r²SCAN run on CuMg₃₁Ti₇NbN₃₂ (space group #1) finished: binding energy of the lowest exciton with the ions' screening = 0.0561 eV, radius of the lowest exciton with the ions' screening = 9.6 Å, share by which the ions weaken the binding of the lowest exciton, be it direct or indirect = 74 %, phonon energy under which nine tenths of the ions' screening lies = 100 meV